Simulation summary

According to r2SCAN, an O atom (bonded to 1 In, 1 Ga and 1 Zn; 3.42 Å from the defect) at interstitial H (charge -1; as H on metal; nearest metals Ga at 1.6 Å, In at 2.6 Å, Zn at 2.7 Å, In at 3.4 Å and Ga at 3.6 Å) in low-density non-crystalline InGaZnO4 (mass density 4.75 g/cm³) (remark: not checked against measurements; a learned potential made the glass; usually not the lowest form at this charge; without the cell's charged background, about 0.2 eV higher per unit of positive charge; with the core hole its sign may differ) has an initial-state O 1s binding energy relative to the average for oxygen in the defect-free film of 0.07 eV and an initial-state contribution to the O 1s binding energy shift, referenced to the same atom with no defect present of -0.06 eV.